Computed values

We ran PBEsol ΔSCF on r²SCAN+rVV10 geometries on an O atom (in C4H9O2Sb; bonded to C and Sb; accepting an H bond from O; one of 2 alike) of the adsorbed product of the step O-Sb(OEt)2* + H → O-Sb(OEt)(OCHMe)* + H2 (earlier: Sb(OEt)3 binds at O-H and loses OEt as EtOH) on (101)-oriented α-cristobalite SiO2 with a single-silanol surface concentration of 4.9 × 10¹⁴ cm⁻² (at a coverage of 0.61/nm²) (remark: not checked against measurements; the product may have lower forms; less sure, as electrons probably drifted into a level that the hole pulls down) and found that its core-level O 1s binding-energy shift (relative to O bonded to C and Sb in gaseous Sb(OEt)3) is 0.21 eV.
When the bound F–vacancy pair, with the vacancy on the B site, in hexagonal TaB2 (space group P6/mmm, no. 191) (F adjacent to 1 B) is calculated with r²SCAN (remark: the real crystal is probably full of vacancies, unlike this ideal one), the F vibrational energy ħω (lowest of three modes, frozen host lattice) is 44 meV, the ħω_2 of F in the frozen host (ω_1 ≤ ω_2 ≤ ω_3) is 55 meV and the energy of the highest of the three local vibrational modes of F in a frozen host lattice is 62 meV.
When gaseous NiH(CH3)(PF3)3 is calculated with ωB97X-D3(BJ) (remark: a species has a lower, rearranged form), the total dipole moment is 0.16 D.
We ran r²SCAN on Bi at the Σ9 (114)[1-10] symmetric tilt grain boundary in bcc Mo (substituting for Mo 1.3 Å from the boundary plane, one solute atom per 0.84 nm²) (remark: this method missed its lab check) and found that its solute binding energy relative to a substitutional site in bulk Mo, negative if bound is -0.75 eV.
We ran HSE06 on r²SCAN geometries on an O atom (bonded to 2 Ga and 2 Zn; 2.59 Å from the defect) at interstitial H (charge -1; as a hydroxyl; nearest metals Ga at 2.4 Å, Ga at 2.6 Å, Ga at 2.6 Å, Zn at 2.7 Å and Zn at 2.8 Å) in amorphous In-Ga-Zn oxide (In:Ga:Zn = 1:1:4) (remark: such values missed their lab check; a learned potential made the glass; it may ionize in a larger cell; metals trap two of the electrons, and in HSE06 such forms are almost never as stable as charge +1; includes a lasting rearrangement of the glass) and found that its ¹⁷O QCC (C_Q) is 4.58 MHz.
We ran r²SCAN on a nitrogen-on-oxygen substitution complexed with a scandium-on-hafnium substitution in ferroelectric orthorhombic HfO2 (charge +1, at a 3-fold site of O, C1 symmetry, local vibrational mode: the only one, mainly a stretch of O-N) and found that its mode kinetic energy fraction on the defect N is 0.54 and its fraction of the mode's kinetic energy on one O atom 1.41 Å from the defect N atom is 0.45.
When a W atom (in F3W; bonded to 3 F, and to 2 W of the surface) of the adsorbed product of the step WF4* → WF3* + F* (earlier: WF6 dissociates at its bond to F, then the fragment gives F to the face) on clean W(110) (at a coverage of 0.88/nm²) is calculated with RPBE ΔSCF on r²SCAN+rVV10 geometries (remark: its lab check passed, but had no case like this; the product may have lower forms; less sure for a transition metal in a compound), the W 4f7/2 core-level binding energy relative to E_F (calibrated against one experimental peak) is 31.92 eV and the W 4f7/2 chemical shift referenced to the substrate's own W 4f7/2 line is 0.53 eV.
When the ligand transfer F* + HI → I* + HF, which hands I to a top Al atom (originally bonded to 2 O and 2 F) on fluorinated alpha-Al2O3(0001), 10.2 F/nm² (A = 1.37 nm² per surface cell) is calculated with RPBE//r²SCAN+rVV10 (remark: not checked against measurements; the starting site has a lower form), the energy of the most stable bound state found, relative to the separated reactants is 0.17 eV and the reaction energy from the most strongly bound state found to the separated products is 0.21 eV.
We ran one-shot HSE06 on r²SCAN+rVV10 orbitals and geometries on a 4-cation-layer (0001) free-standing slab of La2O3 in the hexagonal P-3m1 phase (indexed with a = 3.9 Å, b = 3.9 Å, c = 6.1 Å, (2×2) slab, each surface with 3 adsorbed NH3 per 53 Å²) (remark: not checked against measurements; the lowest empty level may be a vacuum state; sensitive to the arrangement of H; the k-mesh can miss a band edge) and found that its mean electron affinity of the two faces is 0.62 eV and its calculated band gap (counting any surface states) is 4.08 eV.
We ran r²SCAN+rVV10 on the band of the antisymmetric C-H stretch of CH3 bonded to Al and Ru (one mode per cell) at the reacting site after the step AlMe3 → AlMe2* + Me* on clean Ru(0001) (A_cell = 1.0 nm²) (remark: such values missed their lab check in r2SCAN+rVV10; the product may have lower forms) and found that its vibrational frequency in the harmonic approximation is 3036 cm-1, its anharmonicity-corrected wavenumber (Morse model) is 2903 cm-1 and its harmonic frequency ω of the deuterated analog (D for H) is 2246 cm-1.
When a free-standing (001) slab of polar orthorhombic (Pca21) Hf0.5Zr0.5O2 with 6 cation layers (polar axis c, Hf and Zr in alternate planes, with 1 × (O replaced by NH) on each face per 26 Å² cell, faces named by its polarization as cut) is calculated with r²SCAN on r²SCAN+rVV10 geometries (remark: not checked against measurements; the film left that phase as it relaxed, and what it became depends on the search; rough, as the bare film leaves this phase), the energy of reaction of the bare film with NH3 to release H2O, per O replaced by NH (exothermic if negative) is 1.165 eV.
When the surface reaction SiH2Cl2_ad → SiHCl2_ad + H_ad on Si-terminated Mo3Si(110) in the presence of 17.0 coadsorbed O per nm² (lateral cell area: 1.35 nm²) is calculated with rev-vdW-DF2 (remark: this method missed its lab check on clean surfaces' barriers; the surface itself rearranges; the layer rearranges into a lower form than its reference; it may split as it lands; the layer has a lower arrangement that the search missed; the barrier may be too high, as the path starts above the reactants' lowest state; counts from the reactant's rearranged layer; the top may be too high, as its layer is in a higher form than the reactant's; the search may have missed a lower arrangement of the layer; may include a further rebuilding of the surface), the forward activation barrier from the adsorbed reactant is 6.24 eV.
When a random distribution of Zr on the Cu sublattice of cubic Cu (space group Fm-3m, no. 225) (5.8 defects per 100 lattice sites) is calculated with GGA-PBEsol, the density of states at the Fermi level is 0.38 states/(eV atom).
We ran r²SCAN with semicore states on a Ga atom (bonded to 5 O at 1.87 to 2.01 Å) in amorphous Ga-Zn oxide (Ga:Zn = 5:1) (defect-free, quenched sample 8) (remark: such values missed their lab check; a learned potential made the glass) and found that its ⁷¹Ga quadrupole coupling C_Q (eQV_zz/h) is 25.5 MHz.
We ran HSE06 on r²SCAN geometries on SrTiO3 in the cubic Pm-3m structure with 2.08% of the O atoms replaced by Cl (1.0×10²¹ cm⁻³) (neutral dopants in a periodic supercell, undoped r2SCAN lattice parameters, without SOC) (remark: not checked against measurements; forms that distort the whole host were lower) and found that its number of delocalised electrons contributed per dopant is 1.
We ran ωB97M-V//r²SCAN+rVV10 on the reaction SrI2* → Sr vacancy + SrI2(g) at a top Sr atom (originally bonded to 7 F) on SrF2(111) (1.29 nm² cell) (remark: not checked against measurements; a state may be metastable) and found that its etch product desorption energy is 6.38 eV.
We ran RPBE ΔSCF on r²SCAN+rVV10 geometries on a surface N atom (bonded to 3 Ti, and to Ti of the adsorbate; level with the adsorbate-free surface's top heavy atom) beside the adsorbed product of the step N-H* + TiI4 → N-TiI3* + HI on TiN(111) with a complete NH monolayer at the would-be N positions (at a coverage of 1.08/nm²) (remark: its lab check passed, but had no case like this; an idealized termination; the product may have lower forms) and found that its N 1s core-level binding energy relative to E_F (calibrated against one experimental peak) is 396.15 eV and its N 1s chemical shift referenced to the substrate's own N 1s line is -1.06 eV.
We ran DD-PBE0 on one Cl atom replacing one O atom in amorphous In-Ga oxide (In:Ga atomic ratio 3:1) (on the site of a host O formerly bound to In (2.15 Å), In (2.16 Å), In (2.17 Å) and In (2.21 Å)) (remark: a learned potential made the glass; not checked against measurements; one site in one model; includes a lasting rearrangement of the glass) and found that its Fermi level, counted upwards from the conduction band minimum, at which the ion takes two electrons and parts into a neutral O vacancy and a distant ion (charge +1) is 0.78 eV.
When the band of the rock of CH3 bonded to N (the 2nd highest in wavenumber of 3 such; 3 modes per cell) at the reacting site after the step O-H* + Hf(NMe2)4 → O-Hf(NMe2)3* + HNMe2 on Si0.5Ge0.5(100), with OH on each dimer's Si and H on its Ge, on alternate sides of the row (1.2 nm² cell) is calculated with rev-vdW-DF2 (remark: not checked against measurements; one random arrangement of the alloy; the product may have lower forms), the infrared intensity per cell for polarization perpendicular to the surface is 4.6 km/mol.
We ran r²SCAN+rVV10 on the reaction Se-Se + H2 → Se-H + H-Se of one molecule with one Se-Se bond in amorphous GeSe2 (at one 2.31 Å bond picked for a low transition state and for a low product, with the attacked Se bonded to 1 Se and 1 Ge, and the leaving Se to 1 Se and 1 Ge at an angle of 100° to the bond) (remark: a learned potential made the glass) and found that its ZPE correction to the energy of the reactant complex (relative to the isolated molecule and pristine glass) is 0.04 eV and its reaction-energy zero-point correction ΔZPE (free gas and pristine glass as reference) is 0.12 eV.
When MoBr4* dissociation into MoBr3* and Br* on the Si-terminated (112) surface of tetragonal MoSi2 with 8.1 preadsorbed Cl atoms per nm² (lateral cell area: 1.24 nm²) is calculated with rev-vdW-DF2 (remark: this method missed its lab check on clean surfaces' barriers; the surface itself rearranges; the layer has a lower arrangement that the search missed; the saddle has no imaginary mode on a rigid slab; the layer rearranges into a higher form than its reference, and a lower one may exist; may include a further rebuilding of the surface), the forward activation barrier from the adsorbed reactant is 1.17 eV.
When initially bare β-Si3N4(10-10), after adsorbing 4.5 Cl per nm² (1.32 nm² cell) is calculated with r²SCAN+rVV10 (remark: a rebuilt layer, which a real surface needn't reach), the vacuum-level shift ΔE_vac from the unmodified surface, with the slab-interior potential as reference is 0.17 eV.
We ran binary-encounter-Bethe (BEB) theory on Hartree-Fock orbitals with an ωB97M-V threshold on gaseous RuFCl (name: chlorofluororuthenium) (remark: not checked against measurements) and found that its total electron ionization cross section at 12 eV is 0.0610 Å².
When a Zn atom (neighbours O at 1.93, 1.94 and 1.95 Å; H at 1.68 Å; nearest metal Ga at 2.82 Å; 1.68 Å from the defect) at an O vacancy with one H 2.1 Å away (charge -1; as H on metal; the missing O was bonded to 1 Ga and 2 Zn; the metals nearest to the vacant site are Ga at 1.4 Å, Zn at 1.7 Å, Zn at 1.7 Å, Zn at 2.9 Å and Ga at 3.2 Å) in amorphous gallium zinc oxide with an atomic Ga:Zn ratio of 1:5 is calculated with r²SCAN (remark: not checked against measurements; a learned potential made the glass; metals trap two of the electrons, and in HSE06 such forms are almost never as stable as charge +1; without the cell's charged background, about 0.2 eV higher per unit of positive charge; with the core hole its sign may differ), the initial-state contribution to the Zn 1s binding energy shift from the average over Zn atoms in the defect-free film is 0.06 eV and the defect-induced initial-state shift in the Zn 1s binding energy of the same atom is -0.23 eV.
We ran r²SCAN+rVV10 on the reaction SiHCl3(g) → SiCl3* + H* (dissociative adsorption; SiCl3 goes to the Sn atom and H to the Ge atom) at neighbouring atoms of two dimers in one row (bare Ge and bare Sn) on bare germanium (001) wafer surface, 2×1 reconstructed (lateral cell area of 2.56 nm²) and found that its ZPE(TS) − ZPE(adsorbed state) is -0.08 eV, its ΔE_ZPE of the TS with respect to the separated reactants is -0.07 eV, its zero-point correction to E_ads before reaction is 0.01 eV and its change in the product's energy relative to the separated reactants on including ZPE is -0.01 eV.
When a carbon-on-indium substitution in cubic ordered In0.25Al0.75As (space group P-43m, no. 215) (ordered phase of the alloy) is calculated with DD-RSH-CAM (remark: this method missed its lab check on levels), the full width at half maximum of the emission band at 300 K for hole capture at charge 0 is 0.26 eV.
When antipolar orthorhombic (Pbca) HfO2 with uncompensated vacancies on 3.12% of the O sites (clamped to the polar phase's (001) plane at -2% biaxial strain, in its own lowest orientation, Hf32O62 cell) is calculated with HSE06 on r²SCAN+rVV10 geometries (remark: not checked against measurements), the calculated band gap (counting any defect levels) is 2.28 eV.
When a nitrogen-on-oxygen substitution complexed with lithium in an interstitial position in monoclinic Ga2O3 (charge +1, spin 1/2, on the O site with 3 Ga at a mean 1.87 Å, about C1 symmetry, nucleus: Ga with 4 O at 1.82 to 1.88 Å, 3.41 Å from the atom with the most spin) is calculated with DD-PBE0 on HSE06 geometries (remark: the isotropic part lacks core polarization), the ⁶⁹Ga isotropic hyperfine coupling is -6.22 MHz and the axial hyperfine coupling constant b of ⁶⁹Ga (with A∥ = a + 2b) is 0.38 MHz.
When an In atom (bonded to 3 O and 2 H; to 5 O without the defect; 1.86 Å from the defect) at an O vacancy with two H 4.1 and 4.2 Å away (charge 0; as two H on metals; the missing O was bonded to 4 In; the metals nearest to the vacant site are In at 2.3 Å, In at 2.6 Å, In at 2.6 Å, In at 2.8 Å and Zn at 3.0 Å) in amorphous In-Zn oxide (In:Zn = 1:2) is calculated with LAK on r²SCAN geometries (remark: such values missed their lab check, which had only other elements; a learned potential made the glass), the ¹¹⁵In C_Q is -186 MHz.
We ran rev-vdW-DF2 on an ordered monolayer of the thiol C7H8S (R-SH → RS* + H*, R = benzyl, H* on a surface anion) on bare rutile SnO2(110) (4.66 molecules per nm², 2 per cell) (remark: this kind of calculation missed its lab check; sensitive to the slab's thickness) and found that its height of the monolayer's topmost atom above that of the uncoated surface, excluding hydrogen atoms is 6.1 Å.
We ran ωB97M-V/C-PCM//B3LYP-D4 on OH⁻ attack, with N(CH3)4⁺, on the Si-Si bond of SiH-Si in water, at a corner site of a ten-atom Si cluster capped with H that models a Si(111) surface (reactants plus 3 explicit H2O, preformed etchant complex conc. 1 M, associative mechanism) (remark: this method missed its lab check) and found that its Gibbs free energy of the reactant complex relative to the separated reactants at 25 °C is 39.4 kJ mol⁻¹, its G(TS1) − G(separated reactants) for Si–O formation at 25 °C is 44.9 kJ mol⁻¹, its Gibbs free energy of the first intermediate (adduct) relative to the separated reactants at 25 °C is 19.1 kJ mol⁻¹, its Gibbs free energy change at 25 °C from the separated reactants to the second intermediate, with the bond broken and a new group bonded to the central atom is 11.0 kJ mol⁻¹, its ΔG(separated reactants → H-transfer TS3) at 25 °C is 42.4 kJ mol⁻¹ and its Gibbs free energy of the product complex relative to the separated reactants at 25 °C is -54.0 kJ mol⁻¹.
We ran r²SCAN on an H atom (neighbours Ga at 1.70 Å (which has 4 O), In at 2.04 Å (2 O); nearest O at 2.54 and 2.68 Å) at an O vacancy holding one H (charge 0; as H on metal; the missing O was bonded to 1 In, 1 Ga and 1 Zn; nearest metals Ga at 1.7 Å, Zn at 1.9 Å, In at 2.5 Å, In at 3.7 Å and In at 3.9 Å) in amorphous 2:1:1 indium-gallium-zinc oxide (remark: not checked against measurements; a learned potential made the glass; it may ionize in a larger cell; this form is never the stable one in HSE06) and found that its A_iso(¹H) is 80.8 MHz, its smallest-magnitude principal value of the ¹H hyperfine tensor is 75.4 MHz, its intermediate-magnitude principal value of the ¹H hyperfine tensor is 77.2 MHz and its strongest principal hyperfine coupling to the hydrogen-1 nucleus is 89.8 MHz.